Simulation summary

| compound | space group | measured | method | theoretical E_g (direct) [eV] |
|---|---|---|---|---|
| Ga4AlAs5 | I-4, no. 82 | Al0.2Ga0.8As (alloy, F-43m): band gap 1.7 eV (film, host layers of quantum well solar cell) | DFT (LDA) | 0.808 |